Computed values

When ZnGdSi [P-6m2, no. 187] is calculated with r2SCAN, the highest magnetic moment on any atom is 7.18 μ_B, the volume magnetization μ0M is 1.43 T, the Fermi-level spin polarization magnitude is 16 % and the energetic preference for ferromagnetism over the lowest-lying alternative ordering is 5 meV per magnetic atom.

When MnNb₂B₂ [P4/mbm, no. 127] is calculated with r2SCAN, the highest magnetic moment on any atom is 2.31 μ_B, the volume magnetization μ0M is 0.00 T, the Fermi-level spin polarization magnitude is 0.0 % and the energetic preference for ferromagnetism over the lowest-lying alternative ordering is -15 meV per magnetic atom.

We ran r2SCAN on CrB₃O₆ [P6₃/mmc, no. 194] and found that its highest magnetic moment on any atom is 2.37 μ_B, its volume magnetization μ0M is 0.00 T and its energetic preference for ferromagnetism over the lowest-lying alternative ordering is -114 meV per magnetic atom.

When SnCo₂Na₂Se₅ [C2, no. 5] is calculated with BEEF-vdW, the highest magnetic moment on any atom is 2.08 μ_B, the volume magnetization μ0M is 0.00 T and the energetic preference for ferromagnetism over the lowest-lying alternative ordering is -108 meV per magnetic atom.

When OsCaKO₄ [P4/nmm, no. 129] is calculated with r2SCAN, the highest magnetic moment on any atom is 1.07 μ_B, the volume magnetization μ0M is 0.00 T and the energetic preference for ferromagnetism over the lowest-lying alternative ordering is -152 meV per magnetic atom.

When CoK₃As₂ [C2/m, no. 12] is calculated with r2SCAN, the highest magnetic moment on any atom is 2.12 μ_B, the volume magnetization μ0M is 0.00 T, the Fermi-level spin polarization magnitude is 0.0 % and the energetic preference for ferromagnetism over the lowest-lying alternative ordering is -56 meV per magnetic atom.

We ran PBE on L10 NiCo and found that its highest magnetic moment on any atom is 1.76 μ_B, its volume magnetization μ0M is 1.26 T, its Fermi-level spin polarization magnitude is 71 % and its energetic preference for ferromagnetism over the lowest-lying alternative ordering is 74 meV per magnetic atom. Experimentally, NiCo (Fm-3m) has an ordered moment of 1.8 μB (for Co, neutron diffraction) and a saturation moment per atom of 1.2 μB (extrapolated to 0 K and infinite field, magnetic induction).

When Mn₅Zn₃O₁₂ [P1, no. 1] is calculated with PBE, the highest magnetic moment on any atom is 3.59 μ_B, the volume magnetization μ0M is 0.00 T and the energetic preference for ferromagnetism over the lowest-lying alternative ordering is -67 meV per magnetic atom.

When YMn2H6 [F-43m] is calculated with r2SCAN, the highest magnetic moment on any atom is 4.17 μ_B and the volume magnetization μ0M is 0.00 T.

When MnBi2 [I4/mcm] is calculated with PBE, the highest magnetic moment on any atom is 3.51 μ_B, the volume magnetization μ0M is 0.53 T, the Fermi-level spin polarization magnitude is 14 % and the energetic preference for ferromagnetism over the lowest-lying alternative ordering is 64 meV per magnetic atom.

When ZnMn3Se4 [Pmn21] is calculated with r2SCAN, the highest magnetic moment on any atom is 4.30 μ_B, the volume magnetization μ0M is 0.00 T and the energetic preference for ferromagnetism over the lowest-lying alternative ordering is -92 meV per magnetic atom.

We ran r2SCAN on Ba₂RuO₆B [P-42₁m, no. 113] and found that its highest magnetic moment on any atom is 1.22 μ_B, its volume magnetization μ0M is 0.00 T and its energetic preference for ferromagnetism over the lowest-lying alternative ordering is -144 meV per magnetic atom.